DFT results

gas-phase dissociation AlCl(NMe2) → Al(NMe2) + Cl by ωB97M-V//ωB97X-D3(BJ) (remark: not checked against measurements) → D_0 3.19 eV